{"formula": "YCoAl5", "sg": "P4/mmm", "case": "+3% uniaxial strain along [100]", "xc": "DFT (PBEsol)", "volume [Å3/atom]": 17.2}
{"formula": "KBeBr3", "sg": "Cmc21", "xc": "hybrid DFT (HSE06)", "volume [Å3/atom]": 32.6}
{"formula": "ZrCo2P2", "sg": "P-3m1", "case": "+2% uniaxial strain along [11-20]", "xc": "MACE-MPA-0 (machine-learned potential)", "volume [Å3/atom]": 14.2}
{"formula": "η-Ti3N2", "sg": "R-3m", "case": "at 10 GPa", "xc": "hybrid DFT (HSE06)", "volume [Å3/atom]": 10.5}
{"formula": "orthorhombic Ti6Mn3TlIn2", "sg": "Cmmm", "xc": "hybrid DFT (HSE06)", "volume [Å3/atom]": 15.9}
{"formula": "cubic double perovskite strontium aluminum tantalate", "case": "under 4 GPa", "xc": "DFT (PBEsol)", "volume [Å3/atom]": 11.5}
{"formula": "monoclinic ordered Sn0.25Ge0.375Si0.375", "sg": "Pm", "xc": "r2SCAN+SOC", "volume [Å3/atom]": 24.4}
{"formula": "orthorhombic TaGe", "sg": "Fdd2", "xc": "r2SCAN+SOC", "volume [Å3/atom]": 17.8}